formula & symmetry & case & theory & result & experiment \\
\hline
Mn₂MoO₆ & P312, trigonal & - & r2SCAN+U & calculated band gap Eg 1.2 eV & - \\
PrB₂C₂ & P4/mbm, tetragonal & - & r²SCAN & bulk modulus K 174 GPa & - \\
ZrNi2Si2 & I4/mmm & - & r²SCAN & shear modulus of elasticity 89.6 GPa; elastic modulus (E) 231 GPa & - \\
Rb₂MoSCl₄ & C2/m, monoclinic & - & r2SCAN+U+rVV10 & E_f -1.6 eV atom⁻¹ & - \\
CuNi₄O₈ & C2/m, monoclinic & - & r2SCAN+U & calculated band gap Eg 0.0 eV & - \\
Mg2MnH7 & P42 & - & r²SCAN & net magnetization 0.0 μ_B/atom & - \\
VRh₂Zn & Fm3̄m, cubic & - & GGA-PBE & volume per atom 14 A^3/atom & - \\
Na₂TiN₂ & Ibam, orthorhombic & - & HSEsol & calculated minimum vertical gap between the valence and conduction bands 3.08 eV; ρ 2.82 g/cm^3; decomposition energy (negative if stable) 37 meV/atom & - \\
GdAl₂ & Fd3̄m, cubic & - & r²SCAN & net magnetization 2.5 μ_B/atom & saturation moment per atom = 2.37 μB \\
Si₂O₃ClF & Pc, monoclinic & - & r2SCAN+rVV10 & E_f -2.8 eV atom⁻¹ & - \\
Cr₂CoC & Pnma, orthorhombic & - & GGA-PBE & net magnetization 0.0 μ_B/atom & - \\
LiY₃Pt₃Pb₃ & P3m1, trigonal & without spin polarization & r²SCAN & calculated band gap Eg 0.0 eV & - \\
Cu₂PtS₆ & Pnnm, orthorhombic & - & r²SCAN & ρ 5.63 g/cm^3; decomposition energy (negative if stable) 53 meV/atom; energy of cohesion 3.69 eV atom⁻¹ & - \\
NaReO3 & P-1 & - & r²SCAN & net magnetization 0.0 μ_B/atom & - \\
CuSe₂O₅ & C2/c, monoclinic & - & GGA-PBEsol & bandwidth W of the frontier d band 1.31 eV; largest hopping integral in the frontier d bands 0.163 eV; number of dimensions spanned by the strong hopping paths 2; energy spread of the frontier d-orbital levels 0.00 eV & - \\
GdBiThO₂ & Cmcm, orthorhombic & - & r²SCAN & volume per atom 21 A^3/atom & - \\